According to PBE+D3(BJ), Ga5P2As3 [R3m] (+0.75% uniaxial strain along [11-20]) has a mean electron mass of 0.06 electron masses. According to PBE+D3(BJ), ordered SnS0.5Se1.5 [C2/m] (-1% biaxial strain parallel to (100)) (remark: doubtful) has a mean electron mass of 0.30 electron masses. At the DFT (PBE) level, TaVO5 [Cm] (+1.5% uniaxial deformation along [100]) shows a mean electron mass of 3.25 electron masses. According to r2SCAN meta-GGA, SnZrSe4 [I-4] has a mean electron mass of 0.65 electron masses. At the PBE+D3(BJ) level, In6Ga2Se5S3 [P3m1] shows a mean electron mass of 0.10 electron masses. According to DFT (PBEsol), ZnS [P3m1] has a mean electron mass of 0.17 electron masses. As measured, ZnS (phase not stated) has an electron mass of 0.28 m_e (300 K). At the DFT-LDA level, tetragonal PbTiO3 (at p = 4 GPa) (remark: doubtful) shows a mean electron mass of 0.70 electron masses. According to rev-vdW-DF2, ordered CdPbS1.5Se0.5 [P3m1] has a mean electron mass of 0.28 electron masses. According to r2SCAN+rVV10, MgZnNBr [R3m] (at p = 1.5 GPa) has a mean electron mass of 0.19 electron masses. According to WC, LaScIn2O6 [P-3m1] has a mean electron mass of 0.35 electron masses. According to vdW-DF, Al2PAs [Cm] (on the lattice of Ga2PAs) (remark: doubtful) has a mean electron mass of 0.34 electron masses. According to r2SCAN meta-GGA, zinc-blende AlP (+1.6% equibiaxial strain in (001), other strain components zero) has a mean electron mass of 0.33 electron masses. At the GFN1-xTB (tight binding) level, AlB3N4 [Pmm2] (at p = 3 GPa) shows a mean electron mass of 1.14 electron masses. At the DFT (PBEsol) level, LaYAl2O6 [I-42m] (-1.6% uniaxial deformation along [100]) shows a mean electron mass of 0.63 electron masses. At the DFT (PBE) level, Pb2ZrTiO6 [P4/mmm] (at 12 GPa) (remark: doubtful) shows a mean electron mass of 0.74 electron masses. According to DFT (PBEsol), In3GaP4 [R3m] has a mean electron mass of 0.06 electron masses. At the DFT (PBE) level, Mg3Sc2N4 [C2/c] (fixed Mg3Al2N4 cell) shows a mean electron mass of 0.64 electron masses. At the DFT-LDA level, ordered Ge0.3Si0.7 [R3m] shows a mean electron mass of 0.26 electron masses. According to DFT (PBEsol), ordered Ge0.75Si0.25O2 [P2/m] has a mean electron mass of 0.28 electron masses. At the DFT (PBE) level, ordered Ga0.625Al0.375N [Cm] (+2.4% equibiaxial strain in (001), other strain components zero) shows a mean electron mass of 0.20 electron masses. According to DFT (PBEsol), NaCaBr3 [Pm-3m] has a mean electron mass of 0.41 electron masses. According to DFT-LDA, ordered InGa0.5Al0.5O3 [Cm] (+2% equibiaxial strain in (001), other strain components zero) has a mean electron mass of 0.19 electron masses. At the DFT-LDA level, ordered Sn0.25Ge0.75S0.25Se0.75 [Pm] (+3% uniaxial deformation along [001]) shows a mean electron mass of 0.24 electron masses. At the vdW-DF-cx level, MgZnO2 [Pm] (+1% biaxial strain in the (010) plane) shows a mean electron mass of 0.26 electron masses. According to GLLB-SC, ZnSiO3 [Imm2] (+2% biaxial strain parallel to (010)) has a mean electron mass of 0.36 electron masses. According to DFT (PBEsol), TiO2 [P3221] has a mean electron mass of 1.15 electron masses. Experimentally, TiO2 (anatase, I41/amd) has an electron mass of 1 m_e (approximate). At the DFT (PBEsol) level, Y2O2Te [I4/mmm] shows a mean electron mass of 1.97 electron masses. According to r2SCAN meta-GGA, ordered Mg0.75Cd0.25O [Pm-3m] (-1% biaxial strain parallel to (111)) has a mean electron mass of 0.29 electron masses. According to GFN1-xTB (tight binding), 24R-SiC [R3m] has a mean electron mass of 0.58 electron masses. Experimentally, SiC (phase not stated) has an electron mass of 0.6 m_e (mean value). According to DFT (PBE), Y4MgZnSe8 [F-43m] (at 2 GPa) has a mean electron mass of 0.23 electron masses. At the DFT (PBEsol) level, ordered BaHf0.5Zr0.5O3 [P4/mmm] shows a mean electron mass of 0.50 electron masses. According to GLLB-SC, Zn4SSe2Te [P3m1] (+1.6% biaxial strain in the (0001) plane) has a mean electron mass of 0.14 electron masses.